1. gas-phase reaction Ni(CO)3(NCMe) → Ni(CO)3 + MeCN, NCMe: acetonitrile: PBE0-D3(BJ) Ni-N internuclear distance to the outgoing ligand in the undissociated reactant 1.955 angstrom, Σ(Wiberg-Mayer bond orders) to the leaving ligand 0.23, inverse compliance constant of the breaking bond 104 N/m, total Bader charge of the departing ligand in the reactant complex 0.01 e, vertical electronic dissociation energy (unrelaxed fragments) 95 kJ mol⁻¹